tetragonal Ni2LaSi2 (I4/mmm) (DFT-r2SCAN optimised crystal structure) was studied in r2SCAN + SOC, where its product of bulk resistivity and electron mean free path for current along a, with constant mean free path equals 12.2 ×10⁻¹⁶ Ω m², its ρ₀λ product along c (constant mean free path approximation) equals 10.4 ×10⁻¹⁶ Ω m² and its ρλ product (constant mean free path, from the direction-averaged conductivity) equals 11.6 ×10⁻¹⁶ Ω m².